Computed values

1. Sc4Ga2O, slab cut parallel to the (100) plane, about 8 Å thick (on the ordered crystal's own axes): HISS work function Φ 3.05 eV
2. (100)-oriented Rh2PdSn surface [I4/mmm, tetragonal], 4.1 Å film: mBEEF work function Φ 4.87 eV
3. RuGeSi [P4/nmm], (001) surface, 10.7 Å film: rev-vdW-DF2 (remark: doubtful) work function Φ 4.83 eV
4. (100)-oriented Mn4CuO8 surface [C2/m, monoclinic], 3.8 Å film: DFT (PBEsol) work function Φ 5.35 eV
5. Sn3AsTe2, slab cut parallel to the (110) plane, about 12 Å thick (on the ordered crystal's own axes): HSE06 hybrid DFT work function Φ 4.47 eV
6. LaY5Al4 [P4/mmm], (101) surface, 10.5 Å film: MGGAC work function Φ 3.63 eV
7. (10-10)-oriented Hf3RhAu2Al3 surface [P-62m, hexagonal], 5.8 Å film: DFT (PBEsol) work function Φ 3.70 eV
8. Ru5Pt4 [I4/mmm], (001) surface, 3.8 Å film: DFT (PBEsol) work function Φ 5.53 eV
9. (10-10)-oriented hexagonal close-packed barium surface, 3.8 Å film: DFT-LDA work function Φ 2.54 eV [experiment: Ba (Im-3m): work function 2.5 eV (approximate value, photoelectric)]
10. (11-20)-oriented MnCuGa surface [P-6m2, hexagonal], 10.2 Å film: HSE06 hybrid DFT (remark: doubtful) work function Φ 4.52 eV
11. BaAuGa2, slab cut parallel to the (11-20) plane, about 9 Å thick (on the ordered crystal's own axes), with Al for the outermost Ga: DFT (PBEsol) work function Φ 3.35 eV
12. LaY4Al2, slab cut parallel to the (11-20) plane, about 8 Å thick (on the ordered crystal's own axes), with Cd for the outermost Al: DFT-LDA work function Φ 3.52 eV
13. Ni5SnAs2, slab cut parallel to the (001) plane, about 11 Å thick (on the ordered crystal's own axes), with P for the outermost As: MS1 work function Φ 5.19 eV
14. (110)-oriented YNpSb2 surface [P4/mmm, tetragonal], 6.1 Å film: r2SCAN meta-GGA work function Φ 3.93 eV
15. (100)-oriented HfRuPdGa surface [I-4m2, tetragonal], 10.5 Å film: r2SCAN meta-GGA work function Φ 4.20 eV
16. Mg2PdSn2, (101) film, about 9 Å thick (on the ordered crystal's own axes): DFT (PBEsol) work function Φ 3.83 eV
17. (010)-oriented Sc6Se5S surface [C2/m, monoclinic], 17.1 Å film: r²SCAN-L work function Φ 2.99 eV
18. (100)-oriented Ta2Pd4Au3 surface [C2/m, monoclinic], 8.4 Å film: HSE06 hybrid DFT work function Φ 4.01 eV
19. (010)-oriented TiWNi2Si2 surface [P2_1/m, monoclinic], 9.0 Å film: r2SCAN meta-GGA work function Φ 4.68 eV
20. In2Se (indium(I) selenide) [P6_3/mmc, hexagonal], (0001) surface, 11.3 Å film: r²SCAN+SOC work function Φ 3.58 eV
21. (10-10)-oriented ScRhAs surface [P-62m, hexagonal], 11.4 Å film: r²SCAN+SOC work function Φ 3.54 eV
22. CaScZnGa [F-43m], (110) surface, 12.2 Å film: HSE06 hybrid DFT work function Φ 3.40 eV
23. (001)-oriented Ti6C2O surface [P4_2/mnm, tetragonal], 4.6 Å film: r²SCAN+D3(BJ)-ATM work function Φ 3.52 eV
24. CaNiAl, slab cut parallel to the (010) plane, about 8 Å thick (on the ordered crystal's own axes): r2SCAN meta-GGA work function Φ 3.00 eV